DFT results

When CaAg2GeSi in I4mm is calculated with SevenNet-l3i5 (machine-learned potential), the E_form is -0.30 eV per atom. When triclinic NiPtRu6W4 in P1 is calculated with GGA-PBEsol, the E_form is 0.09 eV per atom. We ran DFT-LDA on V2CrMn in Fm-3m (remark: doubtful: it includes the strain energy of another functional's geometry) and found that its E_form is -0.20 eV per atom. We ran vdW-DF-cx on tetragonal AgCl4Cs2Li in P4mm (remark: doubtful: it includes the strain energy of another functional's geometry) and found that its E_form is -1.84 eV per atom.